OFR2 gives Ca$_2$Sr$_6$NiPd intermetallic (Amm2, #38) (remark: doubtful: it includes the strain energy of another functional's geometry) an energy of mixing from CaSr3Pd and CaSr3Ni in the I4mm structure of 0.381 meV/atom.